First-principles data

We ran PBEsol on Si: the Si(001) surface with 2 P and 2 H added, structure 7e225c and found that its energy from the start is 0.04 eV.